Simulation summary

Compound	Symmetry	Case	Theory	Remark	Result
interstitial Ru in amorphous Si₂N₂O	-	EF = E_CBM − Eg/2	HSE06 on r2SCAN geometries	not checked against measurements; a learned potential made the glass; no lower charge was tried; the guest binds to a flaw of the glass in some cells	energetically favoured charge state 0.00 e
interstitial Mo in amorphous Ta₂O₅	-	EF = E_CBM − Eg/2	r²SCAN	not checked against measurements; a learned potential made the glass	energetically favoured charge state 5 e
amorphous SiOₓ (x = 1.5) containing one interstitial In atom	-	EF = E_CBM − Eg/2	r²SCAN	not checked against measurements; the glass is a bond-switching model	energetically favoured charge state 1 e
Ga interstitial in hydrogenated amorphous silicon carbonitride (a-SiCN:H, 21 at.% H)	-	EF = E_CBM − Eg/2	DD-PBE0 on r2SCAN geometries	not checked against measurements; the glass is a bond-switching model; no lower charge was tried; the guest binds to a flaw of the glass in some cells	energetically favoured charge state 1 e
cubic GaAs	#216	S_As at the Ga core of the 90° Shockley partial dislocation, Burgers vector 1/6⟨112⟩, line along ⟨110⟩, glide plane (111), core structure: glide set, with the double-period reconstruction, one defect per 16.0 Å of line	HSE06 on r2SCAN geometries	not checked against measurements	most stable charge state at the dislocation core with the Fermi level at mid-gap 1 e; most stable charge state in the bulk with the Fermi level at mid-gap 1 e
interstitial Na in amorphous Al₂SiO₅	-	EF = E_CBM − Eg/2	HSE06 on r2SCAN geometries	not checked against measurements; a learned potential made the glass	energetically favoured charge state 1 e
interstitial Na in OH-containing a-SiO₂ at one OH group per six Si	-	EF = E_CBM − Eg/2	r²SCAN	not checked against measurements; the glass is a bond-switching model	energetically favoured charge state 1 e
cubic Si	#227	Fe substituting for Si at an undissociated screw dislocation, Burgers vector 1/2⟨110⟩, line along ⟨110⟩, core structure: glide set, reconstructed with a double period, one defect per 15.4 Å of line	HSE06 on r2SCAN geometries	not checked against measurements	most stable charge state at the dislocation core with the Fermi level at mid-gap 0.00 e; most stable charge state in the bulk with the Fermi level at mid-gap -1 e; Fermi level above the bulk VBM at which the defect at the core changes between charge states 0 and -1 0.80 eV; ε(+1/0) − E_VBM in the bulk 0.11 eV; ε(0/-1) − E_VBM in the bulk 0.40 eV
added In atom in a-SiOCN (11% H)	-	EF = E_CBM − Eg/2	PBEsol on r2SCAN geometries	not checked against measurements; the glass is a bond-switching model	energetically favoured charge state 1 e
additional magnesium atom in an amorphous Si-rich SiN:H matrix with 13 atomic percent hydrogen	-	EF = E_CBM − Eg/2	r2SCAN+rVV10 on r2SCAN geometries	not checked against measurements; the glass is a bond-switching model; no lower charge was tried	energetically favoured charge state 0.00 e
GaN	P63mc	Si on Ga's site at the perfect basal screw dislocation, Burgers vector 1/3⟨11-20⟩, line along ⟨11-20⟩, core structure: shuffle set, in the middle of a six-membered ring, one defect per 12.7 Å of line	HSE06 on r2SCAN geometries	not checked against measurements	most stable charge state at the dislocation core with the Fermi level at mid-gap 1 e; most stable charge state in the bulk with the Fermi level at mid-gap 1 e
an extra Cs atom in amorphous SiO2	-	Fermi level at mid-gap	r²SCAN	not checked against measurements; a learned potential made the glass	energetically favoured charge state 1 e
cubic Ge	#227	substitutional Si on the Ge site at the 30° Shockley partial dislocation, Burgers vector 1/6⟨112⟩, line along ⟨110⟩, glide plane (111), core structure: glide set, with its core atoms paired along the line, one defect per 16.1 Å of line	HSE06 on r2SCAN geometries	not checked against measurements; an electronic state is unsure	most stable charge state at the dislocation core with the Fermi level at mid-gap 0.00 e; most stable charge state in the bulk with the Fermi level at mid-gap 0.00 e
C	Fd-3m	N on C's site at the 30° Shockley partial, Burgers vector 1/6⟨112⟩, line along ⟨110⟩, glide plane (111), core structure: glide set, with its core atoms paired along the line, one defect per 10.1 Å of line	HSE06 on r2SCAN geometries	not checked against measurements	most stable charge state at the dislocation core with the Fermi level at mid-gap 0.00 e; most stable charge state in the bulk with the Fermi level at mid-gap 1 e; Fermi level above the bulk VBM at which the defect at the core changes between charge states +1 and 0 1.04 eV; Fermi level above the bulk VBM at which the defect at the core changes between charge states 0 and -1 3.41 eV; ε(+1/0) − E_VBM in the bulk 3.43 eV; ε(0/-1) − E_VBM in the bulk 4.57 eV
extra La atom in amorphous fluorosilicate glass (SiOF) with 7% F	-	EF = E_CBM − Eg/2	HSE06 on r2SCAN geometries	not checked against measurements; the glass is a bond-switching model	energetically favoured charge state 1 e
interstitial Li in OH-containing a-SiO₂ at one OH group per six Si	-	EF = E_CBM − Eg/2	DD-PBE0 on r2SCAN geometries	not checked against measurements; the glass is a bond-switching model	energetically favoured charge state 1 e
an extra La atom in amorphous SiOCN with 11% H	-	Fermi level at mid-gap	r²SCAN	not checked against measurements; the glass is a bond-switching model	energetically favoured charge state 1 e
interstitial Al in amorphous AlN	-	EF = E_CBM − Eg/2	r2SCAN+rVV10 on r2SCAN geometries	not checked against measurements; a learned potential made the glass; an electronic state is unsure	energetically favoured charge state 1 e
added Rh atom in hydrogenated amorphous silicon carbide with 42% H (SiC:H)	-	EF = E_CBM − Eg/2	PBEsol on r2SCAN geometries	not checked against measurements; the glass is a bond-switching model; no lower charge was tried	energetically favoured charge state -1 e
an extra Ga atom in organosilicate glass (SiCOH) with two methyl groups to three Si	-	Fermi level at mid-gap	PBEsol on r2SCAN geometries	not checked against measurements; the glass is a bond-switching model	energetically favoured charge state 1 e
Rb_i in a-SiN:H ([H] = 20 at.%)	-	EF = E_CBM − Eg/2	r²SCAN	not checked against measurements; the glass is a bond-switching model; the guest binds to a flaw of the glass in some cells	energetically favoured charge state 1 e
interstitial Ag in amorphous As₂Se₃	-	EF = E_CBM − Eg/2	r²SCAN	this method missed its lab check; a learned potential made the glass; no lower charge was tried; the guest binds to a flaw of the glass in some cells	energetically favoured charge state -1 e
interstitial Zn in amorphous CaMgSi₂O₆	-	EF = E_CBM − Eg/2	r2SCAN+rVV10 on r2SCAN geometries	not checked against measurements; a learned potential made the glass	energetically favoured charge state 2 e
interstitial Mg in PSG, P/Si = 0.125	-	EF = E_CBM − Eg/2	r²SCAN	not checked against measurements; the glass is a bond-switching model; no lower charge was tried	energetically favoured charge state 0.00 e
an extra Mg atom in amorphous Si3N4	-	Fermi level at mid-gap	HSE06 on r2SCAN geometries	not checked against measurements; a learned potential made the glass; no lower charge was tried; the guest binds to a flaw of the glass in some cells	energetically favoured charge state 0.00 e
Ca_i in a-SiN:H ([H] = 20 at.%)	-	EF = E_CBM − Eg/2	r²SCAN	not checked against measurements; the glass is a bond-switching model; no lower charge was tried; the guest binds to a flaw of the glass in some cells	energetically favoured charge state 0.00 e
interstitial Fe in amorphous SiO₂	-	EF = E_CBM − Eg/2	r²SCAN	not checked against measurements; a learned potential made the glass	energetically favoured charge state 1 e
interstitial Cu atom in organosilicate glass (SiCOH) with a single methyl group per Si	-	EF = E_CBM − Eg/2	PBEsol on r2SCAN geometries	not checked against measurements; the glass is a bond-switching model	energetically favoured charge state 1 e
interstitial Li in amorphous SrTiO₃	-	EF = E_CBM − Eg/2	DD-PBE0 on r2SCAN geometries	not checked against measurements; a learned potential made the glass	energetically favoured charge state 1 e
an extra K atom in amorphous SiOCN with 11% H	-	Fermi level at mid-gap	r²SCAN	not checked against measurements; the glass is a bond-switching model	energetically favoured charge state 1 e
cubic SiC	#216	O_C at the Si core of the 30° Shockley partial dislocation, Burgers vector 1/6⟨112⟩, line along ⟨110⟩, glide plane (111), core structure: glide set, with its core atoms paired along the line, one defect per 12.3 Å of line	HSE06 on r2SCAN geometries	not checked against measurements	most stable charge state at the dislocation core with the Fermi level at mid-gap 2 e; most stable charge state in the bulk with the Fermi level at mid-gap 2 e; Fermi level above the bulk VBM at which the defect at the core changes between charge states +2 and 0 1.61 eV; ε(+2/+1) − E_VBM in the bulk 1.88 eV; ε(+1/0) − E_VBM in the bulk 2.18 eV
extra Ga atom in OSG (SiCOH) in which one quarter of the bridges are CH₂	-	EF = E_CBM − Eg/2	DD-PBE0 on r2SCAN geometries	not checked against measurements; the glass is a bond-switching model	energetically favoured charge state 1 e